Computed values

compound  system  theory  remark  shortest bond from adsorbate Co to surface Ge [Å]  shortest bond from adsorbate C to surface Ge [Å]  largest change in d(Co–C) from the free to the adsorbed molecule [Å]  maximum change in C–C bond length upon adsorption [Å]  maximum change in Co–Co bond length upon adsorption [Å]
dicobalt hexacarbonyl tert-butylacetylene adsorbed on bare Ge(100), with buckled dimers (p(2×2))  coverage 0.78 per nm², intact  r2SCAN+rVV10  partly dissociated, with a bond stretched by over 18%  2.47  2.06  1.118  0.056  0.049